| Formula | Symmetry | Theory | Remark | Result |
|---|---|---|---|---|
| FrEuCl3 | P4/mbm | r2SCAN+rVV10 | - | electron effective mass m* 0.37 m₀ |
| CsY(SO4)2 | P-3 | r²SCAN | - | average Bader volume of Cs 36.8 Å3; average Bader volume of Y 12.6 Å3; average Bader volume of S 3.5 Å3; average Bader volume of O 17.8 Å3 |
| Tl2SrNpF8 | Pmmm | r²SCAN | - | hole effective mass along the b axis 3.6 m₀; hole effective mass along a 4.6 m₀ |
| MgNiRh4Ga2 | P4/mmm | r²SCAN | - | CIELAB lightness 80; redness (a*) 0.00; yellowness (b*) 2; colour coordinate C* (CIELAB) 2 |
| CaAcRhZn | Amm2 | r²SCAN | - | Rh-site Vzz 6.11 ×10²¹ V/m²; rhodium electric field gradient (EFG) asymmetry parameter 0.80; Zn-site Vzz -3.87 ×10²¹ V/m²; zinc electric field gradient (EFG) asymmetry parameter 0.93; magnitude of the Zn quadrupole coupling constant 11.4 MHz; highest nuclear quadrupole resonance frequency of zinc 3.05 MHz |
| CsRbTl2Br8 | I-4 | r2SCAN+rVV10 | - | mean atoms-in-molecules (AIM) charge on Cs 0.85 e; mean atoms-in-molecules (AIM) charge on Rb 0.86 e; mean atoms-in-molecules (AIM) charge on Tl 1.13 e; mean atoms-in-molecules (AIM) charge on Br -0.50 e |
| C24H40N2Si2 | P-1 | HSE06 | - | calculated Eg^dir 4.38 eV; calculated band gap including spin-orbit coupling 4.25 eV |
| Rb2SnTeS2 | C2/m | r2SCAN+rVV10 | - | Sn–S nearest-neighbor distance 2.34 Å; Sn–Te nearest-neighbor distance 2.68 Å; Rb–S nearest-neighbor distance 3.20 Å |
| K6ReP4 | P63mc | r2SCAN+rVV10 | - | net magnetization 0.031 T; spin polarization at the Fermi level 59 % |
| Pt5AuSi | P4/mmm | r²SCAN | - | mean atoms-in-molecules (AIM) charge on Pt -0.37 e; mean atoms-in-molecules (AIM) charge on Au 0.05 e; mean atoms-in-molecules (AIM) charge on Si 1.79 e |
| Y2Zn3Al | Imm2 | r²SCAN | - | λ at the reflectance dip 470 nm; reflectivity at the bottom of the spectral dip 32 % |
| Sc2Ga3Al3 | Pmmm | r²SCAN | - | imaginary part of the interband dielectric function at 3 eV 17; imaginary part of the interband dielectric function at 5 eV 12 |
| Cs2CaPu3O12 | P-1 | r2SCAN+U | - | Cs 5p electron count per atom (filled states) 5.9; occupied Cs 5p band center relative to the valence band maximum -7.20 eV; Pu 6d electron count per atom (filled states) 1.6; occupied Pu 6d band center relative to the valence band maximum -3.72 eV; Pu 5f electron count per atom (filled states) 4.8; occupied Pu 5f band center relative to the valence band maximum -2.19 eV |
| Ba4Pt2Au | I-42d | r²SCAN | - | optical absorption per unit volume of a small spherical particle in water between 400 and 700 nm 25 μm²/μm³; optical absorption per unit volume of a small spherical particle in water between 700 and 1350 nm 7.5 μm²/μm³ |
| Cu5S4 | I-42m | r²SCAN | - | S-site Vzz 3.50 ×10²¹ V/m²; sulfur electric field gradient (EFG) asymmetry parameter 0.03; magnitude of the S quadrupole coupling constant 5.88 MHz; highest nuclear quadrupole resonance frequency of sulfur 2.94 MHz |
| YScC | P3m1 | r2SCAN+rVV10 | - | volume 20.4 Å3/atom |
| Ti3Fe4Al | P4/mmm | r²SCAN | - | heat of formation -0.22 eV atom⁻¹ |
| CrPd14Bi | P4/mmm | r²SCAN | - | smallest palladium–palladium separation d_min 2.76 Å; Cr–Pd nearest-neighbor distance 2.77 Å; Pd–Bi nearest-neighbor distance 2.81 Å |
| palmierite (K2Pb(SO4)2) | - | r²SCAN | - | K 3p electron count per atom (filled states) 6.0; occupied K 3p band center relative to the valence band maximum -11.20 eV; Pb 6s electron count per atom (filled states) 1.9; occupied Pb 6s band center relative to the valence band maximum -4.94 eV; Pb 6p electron count per atom (filled states) 0.8; occupied Pb 6p band center relative to the valence band maximum -3.90 eV |
| BaSr2CrF8 | P-1 | r2SCAN+U | - | 11 component of the elastic stiffness tensor in Voigt notation 82.6 GPa; 12 component of the elastic stiffness tensor in Voigt notation 32.7 GPa; 13 component of the elastic stiffness tensor in Voigt notation 32.6 GPa; 22 component of the elastic stiffness tensor in Voigt notation 85.3 GPa; 23 component of the elastic stiffness tensor in Voigt notation 34.3 GPa; 33 component of the elastic stiffness tensor in Voigt notation 82.4 GPa |
| NiGa2SnO6 | R3 | r2SCAN+U | - | mean atoms-in-molecules (AIM) charge on Ni 1.35 e; mean atoms-in-molecules (AIM) charge on Ga 1.99 e; mean atoms-in-molecules (AIM) charge on Sn 2.54 e; mean atoms-in-molecules (AIM) charge on O -1.31 e |
| Ca4Ta2O9 | P21/c | r2SCAN shifted to the HSE06 gap | - | threshold energy for direct absorption of 1 per micrometer 5.74 eV; calculated optical absorption onset relative to Eg 0.14 eV; threshold energy for direct absorption of 10 per micrometer 5.96 eV; direct-transition absorption coefficient α(589 nm) 0.00 per μm; theoretical maximum power conversion efficiency of a 0.5 μm thick solar cell from direct absorption 0.0 % |
| LiCuGeF6 | P-31c | r²SCAN | - | electron effective mass for density of states calculations 0.59 m₀; Nc at 300 K 1.1e+19 cm^-3; energy separation to the next conduction band 1.58 eV; hole mass 14 m₀; valence-band density-of-states effective mass 32 m₀; valence band effective density of states Nv at 300 K 4.5e+21 cm^-3 |
| Ti2RuPt5 | Pbam | r²SCAN | - | 44 component of the elastic stiffness tensor in Voigt notation 166 GPa; 55 component of the elastic stiffness tensor in Voigt notation 167 GPa; 66 component of the elastic stiffness tensor in Voigt notation 107 GPa |
| MnRh3 | Pm-3m | r²SCAN | metallic, and in good metals electrons carry most of the heat | bulk-to-shear modulus ratio 1.92; longitudinal sound velocity 5.81 km/s; speed of sound (transverse waves) 3.22 km/s; average acoustic velocity 3.59 km/s; Debye characteristic temperature 446 K; minimum lattice thermal conductivity 1.2 W/(m K) |
| Rb(O2)3F2 | C2/m | HSE06 | - | max. abs. magnetic moment per O atom (within atomic spheres) 0.55 Bohr magnetons; max. abs. magnetic moment per F atom (within atomic spheres) 0.34 Bohr magnetons |
| ZrCo2GaAl4 | I4/mmm | r²SCAN | - | imaginary part of the interband dielectric function at 3 eV 16; imaginary part of the interband dielectric function at 5 eV 11 |
| Zr5PdBi3 | P63/mcm | r²SCAN | - | density of electronic states at εF 0.62 per eV per atom |
| Y4GeS3 | I4/mmm | r²SCAN | - | λ at the reflectance dip 670 nm; reflectivity at the bottom of the spectral dip 23 % |
| Tl3TeS3 | C2/m | r2SCAN+rVV10 | - | calculated band gap including spin-orbit coupling 0.00 eV |
| C8H15ClN4O3 | P-1 | r2SCAN+rVV10 | - | heat of formation -0.39 eV atom⁻¹ |
| Y3NiIr2In3 | P-62m | r²SCAN | - | Y-site Vzz 4.79 ×10²¹ V/m²; yttrium electric field gradient (EFG) asymmetry parameter 0.89; Ni-site Vzz 2.52 ×10²¹ V/m²; nickel electric field gradient (EFG) asymmetry parameter 0.00; magnitude of the Ni quadrupole coupling constant 9.86 MHz; highest nuclear quadrupole resonance frequency of nickel 4.93 MHz |